{"formula": "BaTeS₂", "sg": "Imm2", "xc": "r2SCAN and r2SCAN+rVV10", "remark": "signs depend on the cell's orientation", "r51^ion [pm/V]": 4.72, "r33^ion [pm/V]": 0.19, "r42^ion [pm/V]": 1.86, "r13^ion [pm/V]": 1.92, "r23^ion [pm/V]": 0.53}